DFT results

Formula & Symmetry & Method & Calculated energy difference ΔE (absorption onset minus band gap) [eV] & Direct absorption onset at α = 10 μm⁻¹ [eV] & Linear absorption coefficient (direct transitions, 589 nm) [per μm] & Ideal solar cell efficiency for a 0.5 μm thick absorber with direct absorption only [%] \\
\hline
Ba$_{2}$Ca$_{2}$BiPO & I4mm & r2SCAN shifted to the HSE06 gap + SOC & 0.01 & 2.21 & 6.9 & 10.2 \\
NaTlReBr$_{6}$ & P-31c & r2SCAN+rVV10 shifted to the HSE06 gap & 0.04 & 2.67 & 0.00 & 12.6 \\
Bi$_{3}$O$_{2}$(PO$_{4}$)$_{2}$ & P-1 & r2SCAN shifted to the HSE06 gap & 0.01 & 1.23 & 19 & 31.6 \\
NaTl$_{2}$PuF$_{6}$ & C2/m & r2SCAN shifted to the HSE06 gap & 1.25 & 6.75 & 0.00 & 3.8 \\